Si vacancy near the SiO2/4H-SiC(0001) and (000-1) interfaces, 0.7 Å into the 4H-SiC from interface 1, the Si face, (0001), of 4H-SiC against SiO2, at a site bonded to 3 C + 1 O by HSE06 (remark: one site in one model; a metastable level; includes a wider rearrangement of the stack; its rebonding leaves an atom further out short of a bond; not converged with the cell's size; a broken-symmetry spin state; this method missed its lab check; includes rebonding) → vertical -2-to--1 level measured from the valence band maximum of 4H-SiC 1.46 eV, lattice relaxation energy following the vertical -2 → -1 transition 0.60 eV, 1D configuration coordinate offset ΔQ, charge states -1/-2 15.7 amu^½ Å